First-principles data

| compound | symmetry | method | 400–700 nm absorption cross section per volume of a sphere in water in the small-particle limit [μm²/μm³] | 700–1350 nm absorption cross section per volume of a sphere in water in the small-particle limit [μm²/μm³] |
|---|---|---|---|---|
| SrYPt10 | Pmmm | r²SCAN | 15 | 4.0 |
| Th$_2$C$_3$ | I$\bar{4}$3d, #220 | r²SCAN | 16 | 6.6 |
| NbV2Pt | P42/mmc | r²SCAN | 11 | 2.9 |
| La3Zn8Al3 | Immm | r²SCAN | 15 | 4.1 |